Computed values

| formula | space group | method | interband part of Im ε(ω) at a photon energy of 0.5 eV | interband part of Im ε(ω) at a photon energy of 0.75 eV | interband part of Im ε(ω) at a photon energy of 1 eV | interband part of Im ε(ω) at a photon energy of 1.25 eV | interband part of Im ε(ω) at a photon energy of 1.5 eV | interband part of Im ε(ω) at a photon energy of 2 eV |
|---|---|---|---|---|---|---|---|---|
| FeCo3Ga2 | P4/mmm | r2SCAN | 26 | 14 | 13 | 22 | 21 | 27 |